## Ag-doped Σ5 (210)[001] symmetric tilt grain boundary of bcc Mo, one impurity atom per 0.89 nm²
r2SCAN results
remark: not checked against measurements
energy change on moving the solute from a substitutional site in bulk Mo to its most stable site on either fracture surface: -2.71 eV

## W at the Mo(110)/TiN(111) coincidence interface with Ti-terminated TiN, area per solute 0.98 nm², supercell with 14:13 surface cells, rotation angle 0.8°, in-plane strains in TiN of 0.2% and -2.7%
r2SCAN results
remark: not checked against measurements; an idealized interface, with no sites tried inside the TiN
E_seg,FS (solute, bulk Mo substitutional site to Mo fracture surface, negative if bound): 0.01 eV